DFT results

- amorphous SiO2 with 4.1 OH/nm², Si2Cl6 adsorbed on a full inhibitor layer of (dimethylamino)trimethylsilane (bound by SiMe3(NMe2) + H* → SiC3H9* + C2H7N; 2.8 per nm²), 1.45 nm² surface unit cell: transition-state theory on optB88-vdW//r2SCAN+rVV10 (remark: not checked against measurements; one patch of a glass that a learned potential made; the slab has a lower form; with estimated vibrations) log10 of the rate constant of molecular desorption in s⁻¹ (250 °C) 11.2, log10 of the rate constant of molecular desorption in s⁻¹ (400 °C) 12.5